Crystal	Space group	System	Theory	Remark	Result
YHf2N3	P-3m1, trigonal	-	r2SCAN+SOC	-	V/N 12.4 Å3/atom
La3IrNi2Zn3	P-62m, hexagonal	(10-10) face, 18.5 Å thick layer	vdW-DF3-opt2	-	electron work function 2.98 eV
VH4O2ICl	Cm, monoclinic	-	PBEsol	not the ground state	net magnetization 0.33 Bohr magnetons per atom
In4NP2As	Cm, monoclinic	(010) face, 10.1 Å thick layer	HSE06	-	calculated minimum direct energy gap 1.156 eV
CoRh3Pt2Al8	Cm	-	r2SCAN	-	density ρ 7.986 g/cm^3; mean NN distance 2.480 angstrom; unit-cell edge length a 13.65 angstrom; lattice parameter b 4.165 angstrom; lattice parameter c 7.235 angstrom; cell angle beta (conventional cell) 100.1 °
In2GaN3	C2221, orthorhombic	neutral gallium interstitial, 24-atom supercell, referenced to the pure elements	PBEsol	-	E_f 5.44 eV
Hf2Nb2CN2	Imm2	(010) surface, 4.5 Å film	r2SCAN	-	electron work function 3.05 eV
Pu2Pd2In	P4/mbm	(100) surface, 3.7 Å film	PBEsol	not the ground state	surface energy per unit area 1.33 J/m2
Ag3Pd3Cd2	Fmmm, orthorhombic	-	OFR2	doubtful: it includes the strain energy of another functional's geometry	formation enthalpy -0.23 eV per atom
Sc2IrAl	P4/mmm, tetragonal	(110) face, 4.7 Å thick layer	r2SCAN+rVV10	doubtful: it includes the strain energy of another functional's geometry	surface energy per unit area 1.69 J/m2
Ba5SnS6	C2/m	(010) surface, 19.9 Å film	SCAN+rVV10	doubtful: it includes the strain energy of another functional's geometry	surface energy per unit area 0.72 J/m2
MgIn4Ga4	I4/mmm, tetragonal	(001) face, 9.4 Å thick layer	r2SCAN	doubtful: it includes the strain energy of another functional's geometry	surface energy per unit area 0.36 J/m2
Ba2PdZn4Ge3	C222, orthorhombic	gallium substitutional on zinc (site 3 of 3), 1/12 substitution	r2SCAN	-	DOS near EF (about ±0.4 eV) 0.275 states/eV per atom
FrAt (francium astatide)	Pm-3m, cubic	(110) face, 9.9 Å thick layer	r2SCAN	-	calculated minimum direct energy gap 3.023 eV
NdRhSi3	I4mm, tetragonal	(100) face, 4.2 Å thick layer	mBEEF	-	DOS near EF (about ±0.2 eV) 0.867 states/eV per atom; spin polarization near EF 63.55 %; largest local spin magnetic moment μ_spin 3.147 Bohr magnetons
Ca2Pt2Ge	Fdd2, orthorhombic	(100) face, 9.7 Å thick layer	optB88-vdW	-	electron work function 3.59 eV